First-principles data

Compound & Space group & Method & Electronic permittivity by r2SCAN \\
\hline
Li$_2$HfN$_2$ & #164 & r2SCAN meta-GGA & 6.43 \\